First-principles data

According to r²SCAN+rVV10, orthorhombic BiCaSe₄Y (space group Pnma) has an incompressibility of 56 GPa. At the an optimally tuned hybrid (PBE-based, with a spin-orbit correction) level, rhombohedral ordered Ba₀.₅Sr₀.₅O (space group R3̄m) shows a computed difference between the minimum direct gap and the fundamental gap with the optimally tuned hybrid functional of 0.00 eV.